{"compound": "pre-abstraction complex for HfI4 + CH3 → HfI3 + CH3I (gas phase)", "system": "spin-1/2 state", "method": "ωB97X-D3(BJ)", "ΔS(298 K, 1 bar) relative to separated reactants [J/(mol K)]": -121.7, "Hf–C bond length (additional bond between the reactants) [Å]": 2.92, "Mayer bond order (MBO) of the additional Hf–C bond linking the reactants": 0.29, "net Hirshfeld charge on the first reactant moiety [e]": -0.09, "spin density summed over the first reactant's atoms": 0.21}
{"compound": "product-side complex on the gas-phase silylation pathway from RuCl2(CO)3 + Si2H6 to Ru(SiH3)Cl(CO)3 + SiH3Cl", "system": "spin singlet", "method": "ωB97X-D3(BJ)", "ΔS(298 K, 1 bar) relative to separated reactants [J/(mol K)]": -164.6, "Ru–Si bond length (additional bond between the reactants) [Å]": 2.90, "Mayer bond order (MBO) of the additional Ru–Si bond linking the reactants": 0.23, "Ru–H bond length (additional bond between the reactants) [Å]": 1.81, "Mayer bond order (MBO) of the additional Ru–H bond linking the reactants": 0.29, "net Hirshfeld charge on the first reactant moiety [e]": -0.01}
{"compound": "intermediate of the gas-phase ligand exchange MoH2Cp2 + AlCl3 → MoH2CpCl + AlCpCl2", "system": "2S+1 = 1, both reactant-side and product-side bonds present", "method": "ωB97X-D3(BJ)", "ΔS(298 K, 1 bar) relative to separated reactants [J/(mol K)]": -174.5, "net Hirshfeld charge on the first reactant moiety [e]": 0.32}
{"compound": "the reactant complex of the gas-phase ligand exchange RuF5 + Al(CH3)3 → Ru(CH3)F4 + Al(CH3)2F", "system": "quartet", "method": "ωB97X-D3(BJ)", "ΔS(298 K, 1 bar) relative to separated reactants [J/(mol K)]": -138.8, "net Hirshfeld charge on the first reactant moiety [e]": -0.40, "spin density summed over the first reactant's atoms": 2.01}
{"compound": "the reactant complex of the gas-phase ligand exchange TaF5 + AlH(CH3)2 → TaHF4 + Al(CH3)2F", "system": "singlet", "method": "ωB97X-D3(BJ)", "ΔS(298 K, 1 bar) relative to separated reactants [J/(mol K)]": -179.7, "Ta–C bond length (additional bond between the reactants) [Å]": 2.34, "Mayer bond order (MBO) of the additional Ta–C bond linking the reactants": 0.66, "net Hirshfeld charge on the first reactant moiety [e]": -0.08}
{"compound": "pre-reaction complex for the gas-phase abstraction reaction YCl3 + H → YCl2 + HCl", "system": "spin-1/2 state", "method": "ωB97X-D3(BJ)", "ΔS(298 K, 1 bar) relative to separated reactants [J/(mol K)]": -82.4, "Y–H bond length (additional bond between the reactants) [Å]": 2.22, "Mayer bond order (MBO) of the additional Y–H bond linking the reactants": 0.38, "net Hirshfeld charge on the first reactant moiety [e]": -0.02, "spin density summed over the first reactant's atoms": 0.50}
{"compound": "pre-reactive complex for the silylation reaction MoBr4 + Si2H6 → Mo(SiH3)Br3 + SiH3Br in the gas phase", "system": "triplet multiplicity", "method": "ωB97X-D3(BJ)", "ΔS(298 K, 1 bar) relative to separated reactants [J/(mol K)]": -141.8, "Mo–H bond length (additional bond between the reactants) [Å]": 1.96, "Mayer bond order (MBO) of the additional Mo–H bond linking the reactants": 0.25, "net Hirshfeld charge on the first reactant moiety [e]": -0.01, "spin density summed over the first reactant's atoms": 1.97}
{"compound": "reactant complex of the gas-phase protolysis Cu(iPr-amd) + CH3OH → Cu(CH3O) + HiPr-amd", "system": "singlet; HiPr-amd: N,N'-diisopropylacetamidine, iPr-amd: N,N'-diisopropylacetamidinate", "method": "ωB97X-D3(BJ)", "ΔS(298 K, 1 bar) relative to separated reactants [J/(mol K)]": -177.4, "net Hirshfeld charge on the first reactant moiety [e]": 0.06}